Computed values

DFT (PBEsol) gives K2Na3H5 [C2/m] a static dielectric constant ε0 of 8.9. DFT-LDA gives Ti2S2SeTe [P3m1] a formation energy of -1.21 eV atom⁻¹. HSE06 hybrid DFT gives BaRh2Ge2 [I4/mmm] (on the lattice of BaAg2Ge2) a computed Eg of 0.00 eV. SevenNet-0 (machine-learned potential) gives Rb2SiF2Cl4 [C2/m] a formation energy of -2.10 eV atom⁻¹. r2SCAN meta-GGA predicts that HfRh2Zn [Fm-3m] has an electron-phonon coupling constant λ of 0.094 and a mean free path of electrons at 300 K of 28.17 nm. M11-L predicts that IrPtZr2Si2 [Pmn21] has a density of states within about 0.4 eV of the Fermi energy of 0.475 states/eV per atom. r2SCAN meta-GGA gives Al3InAs4 [I-42m] an ω_max(Γ) of the simulation cell of 373.1 cm^-1. DFT-LDA gives RbNiSe2 [I-4m2] a density of states within about 0.2 eV of the Fermi energy of 0.700 states/eV per atom and an avg. Fermi velocity vF of 3.974 10⁵ m/s. r2SCAN meta-GGA gives CV2 [P-3m1] (+1% uniaxial strain along [0001]) an average transverse strain of -0.167 %. r2SCAN meta-GGA predicts that LiPbTeF [P4/nmm] (at 6 GPa) has a static dielectric constant ε0 of 32.5. r2SCAN meta-GGA predicts that ScIn2AuO6 [P-1] has a lowest ω_opt(Γ) (< 0 if imaginary) of 101.5 cm^-1, a direction-averaged optical dielectric constant of 5.363 and a directionally averaged long-wavelength refractive index of 2.316. r2SCAN meta-GGA gives GeSiN2O [Cm] a length of lattice vector a of 10.18 Å, a b-axis length of 2.979 Å, a unit-cell edge length c of 4.774 Å, a theoretical density of 3.741 g/cm3, a mean NN distance of 1.697 Å and an interaxial angle β in the conventional cell of 117.4 degrees.